First-principles data

* tetragonal ordered In<sub>0.5</sub>Al<sub>0.5</sub>P (P-4m2, #115), Ge<sub>Al</sub> defect: DFT-r2SCAN no. of unpaired electrons for defect charge +1 0.0, no. of unpaired electrons for defect charge 0 1, no. of unpaired electrons for defect charge -1 0.0
* Aurivillius-phase SrBi2Ta2O9 (Cmc21), Au on Bi's site: DFT-r2SCAN (remark: the spin is unsure) no. of unpaired electrons for defect charge +3 1, no. of unpaired electrons for defect charge 0 0.0, no. of unpaired electrons for defect charge -2 0.0, m<sub>loc</sub>(Au), q = +3, PAW-sphere projection 0.05 μ_B
* luzonite Ga3AlAs4 (P-43m), P on Al's site, an ordered alloy: DFT-r2SCAN no. of unpaired electrons for defect charge +2 0.0, no. of unpaired electrons for defect charge +1 1, no. of unpaired electrons for defect charge 0 0.0, no. of unpaired electrons for defect charge -1 1, m<sub>loc</sub>(P), q = +1, PAW-sphere projection 0.10 μ_B, m<sub>loc</sub>(P), q = -1, PAW-sphere projection 0.18 μ_B
* rutile GeO2 (P42/mnm), K on Ge's site: DFT-r2SCAN no. of unpaired electrons for defect charge -2 1, no. of unpaired electrons for defect charge -3 0.0
* ordered Hf<sub>0.5</sub>Zr<sub>0.5</sub>O<sub>2</sub> (Cmmm, #65), Pd<sub>Zr</sub> defect: DFT-r2SCAN (remark: the spin is unsure) no. of unpaired electrons for defect charge 0 0.0, no. of unpaired electrons for defect charge -1 1, no. of unpaired electrons for defect charge -2 2, no. of unpaired electrons for defect charge -3 1, no. of unpaired electrons for defect charge -4 0.0, m<sub>loc</sub>(Pd), q = -1, PAW-sphere projection 0.64 μ_B
* Ga3AlP4 (P-43m), interstitial W, an ordered alloy: DFT-r2SCAN (remark: the spin is unsure; a lower state may be missing) no. of unpaired electrons for defect charge +3 3, no. of unpaired electrons for defect charge +2 2, no. of unpaired electrons for defect charge +1 1, no. of unpaired electrons for defect charge 0 0.0, m<sub>loc</sub>(W), q = +3, PAW-sphere projection 1.95 μ_B, m<sub>loc</sub>(W), q = +2, PAW-sphere projection 1.28 μ_B
* monoclinic ordered Sc<sub>0.125</sub>Al<sub>0.875</sub>N (Cm, #8), Pb<sub>Al</sub> defect, ordered-alloy cell, site 2a, N coordination number 4, mean interatomic distance to these N atoms 1.91 Å: DFT-r2SCAN no. of unpaired electrons for defect charge +1 0.0, no. of unpaired electrons for defect charge 0 1, no. of unpaired electrons for defect charge -1 0.0, no. of unpaired electrons for defect charge -2 1, m<sub>loc</sub>(Pb), q = 0, PAW-sphere projection 0.14 μ_B, m<sub>loc</sub>(Pb), q = -2, PAW-sphere projection 0.15 μ_B
* rutile MgF<sub>2</sub>, Mn<sub>Mg</sub> defect: DFT-r2SCAN no. of unpaired electrons for defect charge +2 3, no. of unpaired electrons for defect charge +1 4, no. of unpaired electrons for defect charge 0 5, m<sub>loc</sub>(Mn), q = +2, PAW-sphere projection 2.80 μ_B, m<sub>loc</sub>(Mn), q = +1, PAW-sphere projection 3.72 μ_B, m<sub>loc</sub>(Mn), q = 0, PAW-sphere projection 4.62 μ_B
* Pb2ZrTiO6 (R3m), Au on Zr's site: DFT-r2SCAN (remark: the spin is unsure) no. of unpaired electrons for defect charge +1 0.0, no. of unpaired electrons for defect charge -2 1, no. of unpaired electrons for defect charge -3 0.0
* YAG (Y<sub>3</sub>Al<sub>5</sub>O<sub>12</sub>) (Ia-3d, #230), Pd<sub>Al</sub> defect, at the 16a Wyckoff position with 6 O nearest neighbours, average distance 1.92 Å: DFT-r2SCAN (remark: the spin is unsure) no. of unpaired electrons for defect charge +1 0.0, no. of unpaired electrons for defect charge 0 1, no. of unpaired electrons for defect charge -1 2, no. of unpaired electrons for defect charge -2 1, no. of unpaired electrons for defect charge -3 0.0, m<sub>loc</sub>(Pd), q = 0, PAW-sphere projection 0.63 μ_B
* paratellurite (TeO<sub>2</sub>), Ag<sub>Te</sub> defect: DFT-r2SCAN (remark: the spin is unsure) no. of unpaired electrons for defect charge +1 0.0, no. of unpaired electrons for defect charge -1 0.0, no. of unpaired electrons for defect charge -2 1, no. of unpaired electrons for defect charge -3 0.0, m<sub>loc</sub>(Ag), q = -2, PAW-sphere projection 0.42 μ_B
* Zn2SnO4 (P4122), La on Sn's site: DFT-r2SCAN (remark: the spin is unsure) no. of unpaired electrons for defect charge 0 1, no. of unpaired electrons for defect charge -1 0.0
* normal spinel MgAl<sub>2</sub>O<sub>4</sub>, Co<sub>i</sub> defect: DFT-r2SCAN (remark: a lower state may be missing) no. of unpaired electrons for defect charge +4 1, no. of unpaired electrons for defect charge +3 0.0, no. of unpaired electrons for defect charge +2 3, no. of unpaired electrons for defect charge +1 2, no. of unpaired electrons for defect charge 0 1, no. of unpaired electrons for defect charge -1 0.0
* CuAu-ordered Ga<sub>0.5</sub>Al<sub>0.5</sub>As, Rh<sub>Al</sub> defect, alloy with ordered site occupancies: DFT-r2SCAN (remark: the spin is unsure) no. of unpaired electrons for defect charge +2 0.0, no. of unpaired electrons for defect charge +1 1, no. of unpaired electrons for defect charge -1 3, no. of unpaired electrons for defect charge -2 2, m<sub>loc</sub>(Rh), q = +1, PAW-sphere projection 0.42 μ_B, m<sub>loc</sub>(Rh), q = -1, PAW-sphere projection 1.38 μ_B
* cubic ordered In<sub>0.25</sub>Al<sub>0.75</sub>P (P-43m, #215), Ta<sub>i</sub> defect, alloy with ordered site occupancies: DFT-r2SCAN (remark: the spin is unsure; a lower state may be missing) no. of unpaired electrons for defect charge +4 1, no. of unpaired electrons for defect charge +2 3, no. of unpaired electrons for defect charge +1 2, no. of unpaired electrons for defect charge 0 1, no. of unpaired electrons for defect charge -1 0.0, m<sub>loc</sub>(Ta), q = +4, PAW-sphere projection 0.35 μ_B
* B3 AlAs, P<sub>i</sub> defect: DFT-r2SCAN (remark: a lower state may be missing; the guest may have taken a host atom's site) no. of unpaired electrons for defect charge +3 0.0